Computed values

* titanium tin carbide MAX phase, orientation-averaged, single crystal, diffuse surface scattering (p = 0): r2SCAN + a Boltzmann size-effect model (remark: not checked against measurements; its bulk resistivity comes from a calculation that missed its lab check) 295 K resistivity of a 5 nm-thick film 32.7 μΩ-cm, 295 K resistivity of a 10 nm-thick film 24.6 μΩ-cm, 295 K resistivity of a 20 nm-thick film 20.4 μΩ-cm, 295 K resistivity of a 50 nm-thick film 17.9 μΩ-cm
* tetragonal pentatungsten trisilicide, (101)-oriented single crystal, current direction [111̄], completely diffuse boundary scattering at the surfaces: r2SCAN + a Boltzmann size-effect model (remark: not checked against measurements; its bulk resistivity comes from a calculation that missed its lab check) 295 K resistivity of a 5 nm-thick film 60.5 μΩ-cm, 295 K resistivity of a 10 nm-thick film 52.9 μΩ-cm, 295 K resistivity of a 20 nm-thick film 49.2 μΩ-cm
* ScOs2 (space group P63/mmc), (10-10) top surface, current in that plane and perpendicular to [-12-10], single crystal with fully diffuse surfaces: r2SCAN + a Boltzmann size-effect model (remark: not checked against measurements; its bulk resistivity comes from a calculation that missed its lab check; the mean free path is too short for Boltzmann transport to be reliable) 295 K resistivity of a 5 nm-thick film 39.4 μΩ-cm, 295 K resistivity of a 10 nm-thick film 37.9 μΩ-cm, 295 K resistivity of a 20 nm-thick film 37.1 μΩ-cm
* BaAg5 (space group P6/mmm), (10-10) top surface, current in that plane and perpendicular to [0001], single crystal with fully diffuse surfaces: r2SCAN + a Boltzmann size-effect model (remark: not checked against measurements; its bulk resistivity comes from a calculation that missed its lab check) 295 K resistivity of a 5 nm-thick film 51.4 μΩ-cm, 295 K resistivity of a 10 nm-thick film 45.3 μΩ-cm, 295 K resistivity of a 20 nm-thick film 41.6 μΩ-cm
* A15 Mo₃Ge, single-crystalline, (001) top surface, in-plane current with I ⟂ [100], specularity parameter p = 0 at all surfaces: r2SCAN + a Boltzmann size-effect model (remark: not checked against measurements; its bulk resistivity comes from a calculation that missed its lab check) 295 K resistivity of a 5 nm-thick film 25.1 μΩ-cm, 295 K resistivity of a 10 nm-thick film 20.0 μΩ-cm, 295 K resistivity of a 20 nm-thick film 17.4 μΩ-cm
* hexagonal B2 Lu1 Rh3 (space group #191), single-crystalline, (101̄0) top surface, in-plane current with I ⟂ [0001], specularity parameter p = 0 at all surfaces: r2SCAN + a Boltzmann size-effect model (remark: not checked against measurements; its bulk resistivity comes from a calculation that missed its lab check) 295 K resistivity of a 5 nm-thick film 115 μΩ-cm, 295 K resistivity of a 10 nm-thick film 102 μΩ-cm, 295 K resistivity of a 20 nm-thick film 95.2 μΩ-cm
* tetragonal Cu1 In1 Pt2 (space group #123), single-crystalline, (111) top surface, in-plane current with I ⟂ [101̄], specularity parameter p = 0 at all surfaces: r2SCAN + a Boltzmann size-effect model (remark: not checked against measurements; its bulk resistivity comes from a calculation that missed its lab check) 295 K resistivity of a 5 nm-thick film 24.0 μΩ-cm, 295 K resistivity of a 10 nm-thick film 16.8 μΩ-cm, 295 K resistivity of a 20 nm-thick film 12.6 μΩ-cm
* Nb2AlC MAX phase (space group P63/mmc), averaged over orientations, single crystal with fully diffuse surfaces: RPBE + a Boltzmann size-effect model (remark: not checked against measurements; its bulk resistivity comes from a calculation that missed its lab check) 295 K resistivity of a 5 nm-thick film 50.3 μΩ-cm, 295 K resistivity of a 10 nm-thick film 39.6 μΩ-cm, 295 K resistivity of a 20 nm-thick film 34.0 μΩ-cm, 295 K resistivity of a 50 nm-thick film 30.8 μΩ-cm
* orthorhombic La1 Pt1 (space group #63), single-crystalline, (001) top surface, in-plane current with I ⟂ [100], specularity parameter p = 0 at all surfaces: r2SCAN + a Boltzmann size-effect model (remark: not checked against measurements; its bulk resistivity comes from a calculation that missed its lab check) 295 K resistivity of a 5 nm-thick film 45.9 μΩ-cm, 295 K resistivity of a 10 nm-thick film 35.3 μΩ-cm, 295 K resistivity of a 20 nm-thick film 29.8 μΩ-cm
* D022 TaPd₃, (110)-oriented single crystal, current direction [11̄1], completely diffuse boundary scattering at the surfaces: r2SCAN + a Boltzmann size-effect model (remark: not checked against measurements; its bulk resistivity comes from a calculation that missed its lab check) 295 K resistivity of a 5 nm-thick film 29.7 μΩ-cm, 295 K resistivity of a 10 nm-thick film 20.8 μΩ-cm, 295 K resistivity of a 20 nm-thick film 15.9 μΩ-cm
* eta2-CuAl, (101)-oriented single crystal, current direction [010], completely diffuse boundary scattering at the surfaces: r2SCAN + a Boltzmann size-effect model (remark: not checked against measurements; its bulk resistivity comes from a calculation that missed its lab check) 295 K resistivity of a 5 nm-thick film 12.2 μΩ-cm, 295 K resistivity of a 10 nm-thick film 8.62 μΩ-cm, 295 K resistivity of a 20 nm-thick film 6.46 μΩ-cm
* hexagonal Ge2 Ni3 Sr1 (space group #194), single-crystalline, (101̄1) top surface, in-plane current with I ⟂ [1̄21̄0], specularity parameter p = 0 at all surfaces: r2SCAN + a Boltzmann size-effect model (remark: not checked against measurements; its bulk resistivity comes from a calculation that missed its lab check) 295 K resistivity of a 5 nm-thick film 383 μΩ-cm, 295 K resistivity of a 10 nm-thick film 282 μΩ-cm, 295 K resistivity of a 20 nm-thick film 228 μΩ-cm
* tetragonal WSi2 (space group I4/mmm), (110) top surface, current in that plane and perpendicular to [1-11], single crystal with fully diffuse surfaces: r2SCAN + a Boltzmann size-effect model (remark: not checked against measurements; its bulk resistivity comes from a calculation that missed its lab check) 295 K resistivity of a 5 nm-thick film 45.3 μΩ-cm, 295 K resistivity of a 10 nm-thick film 30.2 μΩ-cm, 295 K resistivity of a 20 nm-thick film 21.5 μΩ-cm
* orthorhombic copper germanide, averaged over orientations, grain-boundary-free, specularity parameter 0, a shorter than b: PBEsol + a Boltzmann size-effect model (remark: not checked against measurements; its bulk resistivity comes from a calculation that missed its lab check) 295 K resistivity of a 5 nm-thick film 16.6 μΩ-cm, 295 K resistivity of a 10 nm-thick film 12.2 μΩ-cm, 295 K resistivity of a 20 nm-thick film 9.83 μΩ-cm, 295 K resistivity of a 50 nm-thick film 8.39 μΩ-cm
* PdCd (space group P4/mmm), (110) top surface, current in that plane and perpendicular to [001], single crystal with fully diffuse surfaces: r2SCAN + a Boltzmann size-effect model (remark: not checked against measurements; its bulk resistivity comes from a calculation that missed its lab check) 295 K resistivity of a 5 nm-thick film 8.40 μΩ-cm, 295 K resistivity of a 10 nm-thick film 6.52 μΩ-cm, 295 K resistivity of a 20 nm-thick film 5.42 μΩ-cm
* tetragonal Al1 Zr2 (space group #140), (101)-oriented single crystal, current direction [111̄], completely diffuse boundary scattering at the surfaces: r2SCAN + a Boltzmann size-effect model (remark: not checked against measurements; its bulk resistivity comes from a calculation that missed its lab check) 295 K resistivity of a 5 nm-thick film 64.4 μΩ-cm, 295 K resistivity of a 10 nm-thick film 55.2 μΩ-cm, 295 K resistivity of a 20 nm-thick film 51.1 μΩ-cm